Calculated properties

| Crystal | Symmetry | Case | Theory | Remark | Result |
|---|---|---|---|---|---|
| Mg₆In₂N(1 1 1) surface | Fm3̄m | 20.4 Å slab | optB86b-vdW | - | density of states within about 0.2 eV of the Fermi energy 0.416 states/eV per atom |
| HfNb₃V₂N₆ | P3m1 | neutral N vacancy (site 1 of 6), 48-site supercell, all Δμ = 0 relative to the elemental phases | HSE | doubtful: it includes the strain energy of another functional's geometry | defect formation energy 2.6 eV |
| Ti₁₀ON | P1̄ | - | HSE | doubtful: it includes the strain energy of another functional's geometry | E_form -0.9 eV per atom |
| Sr₂AlGeAs | P2₁/m | - | r²SCAN | - | average As nearest-neighbor distance 2.365 Å |
| Ti₆In₂N | P3̄m1 | neutral O in an interstitial position, supercell of 27 atoms | r²SCAN | - | density of states within about 0.4 eV of the Fermi energy 0.961 states/eV per atom |
| SrCaAuP | Cm | - | MN15-L | doubtful | electron band mass 0.50 m_e |
| HgGa2Se3Te | P1 | Ag substituting for Hg, 1 in 5 | DD-r2SCANH | - | calculated largest energy gap near the Fermi level 1.259 eV; calculated highest occupied to lowest unoccupied eigenvalue gap 0.341 eV; total spin moment per cell 1 μB; largest atomic spin magnetic moment 0.281 μB |
| Y₂ZrO₅ | C2/c | neutral antisite Zr on the Y sublattice, 32-site supercell, all Δμ = 0 relative to the elemental phases | HSE | doubtful: it includes the strain energy of another functional's geometry | defect formation energy 2.5 eV |